Simulation summary

Compound, System, Theory, Remark, Ionisation energy (vertical) [eV], Adiabatic IE [eV]
gaseous Ge(NH2)2, name: diamidogermanium, CCSD(T)//ωB97X-D3(BJ), not checked against measurements, 9.42, 8.73